## MgZn7Se8 in F-43m, Ta_Zn, ordered-alloy cell, site 4b, Se coordination number 4, mean interatomic distance to these Se atoms 2.47 Å
r²SCAN results
shortest Ta–Se separation, defect charge +3: 2.41 Å
Ta dopant offset from the lattice site at q = +3: 0.04 Å
shortest Ta–Se separation, defect charge +2: 2.48 Å
Ta dopant offset from the lattice site at q = +2: 0.04 Å
shortest Ta–Se separation, defect charge +1: 2.55 Å
Ta dopant offset from the lattice site at q = +1: 0.01 Å